Mg14CrVO16 (#123) was studied in r2SCAN+U, where its nearest neighbours (Mg–O) equals 2.05 Å, its nearest neighbours (Cr–O) equals 2.10 Å and its nearest neighbours (V–O) equals 2.10 Å.
Within r2SCAN+rVV10, C4H17N2O12P3Zn2 (#7) is found to have a nearest neighbours (H–O) of 1.01 Å, a nearest neighbours (N–H) of 1.03 Å, a nearest neighbours (H–C) of 1.09 Å, a nearest neighbours (P–O) of 1.50 Å and a nearest neighbours (Zn–O) of 1.90 Å.
Within r2SCAN+U+rVV10, Sn2VBr6 (#14) is found to have a nearest neighbours (V–Br) of 2.63 Å and a nearest neighbours (Sn–Br) of 2.76 Å.
Bi6IrO12 (#148) was studied in r²SCAN, where its Neel temperature equals 193 K, its mean field temperature equals 265 K, its Curie Weiss temperature equals -284 K, its magnon bandwidth equals 53 meV and its fastest magnon speed equals 32 km/s.